First-principles data

Crystal, System, Method, Remark, ⁶⁹Ga isotropic hyperfine coupling [MHz], ⁶⁹Ga anisotropic hyperfine parameter b (A∥ = a + 2b) [MHz]
GaN, "Ge replacing Ga neighboring the N self-interstitial, charge +1, spin 1/2, about C1 symmetry, nucleus: Ga with 4 N at 1.91 to 1.94 Å, 2.64 Å from the atom with the most spin", r²SCAN on HSE06 geometries, the isotropic part lacks core polarization; in a test radical the isotropic part was over 25% off the all-electron value, 86.3, 13.1